formula & case & functional & remark & nuclear quadrupole coupling constant C_Q of ¹⁷O [MHz] \\
\hline
a-InGaZnO$_{4}$ at a low density of 5.53 g/cm³ & O atom (bonded to 1 In, 1 Ga and 1 Zn; 3.54 Å from the defect) at interstitial H (charge +1; as a hydroxyl; nearest metals Zn at 2.5 Å, Ga at 2.5 Å, Zn at 2.5 Å, Ga at 2.7 Å and Zn at 3.0 Å) & LAK on r2SCAN geometries & such values missed their lab check; a learned potential made the glass & 5.12 \\